formula	system	theory	remark	result
indium vacancy near the Al2O3/In0.5Ga0.5As(110) interface	interface 2 (lower In0.5Ga0.5As (110) vs Al2O3), 2.6 Å into In0.5Ga0.5As, site with 4 As bonds	DFT (r2SCAN)	one site in one model; one charge is only metastable; includes a wider rearrangement of the stack; the defect moves or rebonds away from this site; not converged with the cell's size; a charge may be bound only by the small cell; an unsure charge correction; the same calculation in HSE06 missed its lab check	transition level above valence band of In0.5Ga0.5As (-1/-3) 0.58 eV
an As vacancy with added H near the interface of pseudomorphic In0.5Ga0.5As on InP(001)	0.8 Å into the In0.5Ga0.5As from interface 1	DFT (r2SCAN)	one site in one model; one charge is only metastable; its depth differs with its charge; the same calculation in HSE06 missed its lab check	transition level above valence band of In0.5Ga0.5As (+2/+1) 0.23 eV; transition level above valence band of In0.5Ga0.5As (+2/0) -0.07 eV